Computed values

* ZrO₂ (zirconium(IV) oxide) in P4₂/nmc: r²SCAN mass density 6.04 g cm⁻³, E_hull (compound itself excluded from the hull) 27 meV atom⁻¹, crystal binding energy relative to isolated atoms 7.51 eV per atom; vs measured: density = 6.1 g/cm³ (tetragonal, high-temperature form); ZrO2 (phase not stated): cohesive energy = 7.573 eV per atom (heats of formation)
* Ba₈CaTe₃O₁₈ in P3̄: r²SCAN mass density 6.11 g cm⁻³, E_hull (compound itself excluded from the hull) 28 meV atom⁻¹, crystal binding energy relative to isolated atoms 5.06 eV per atom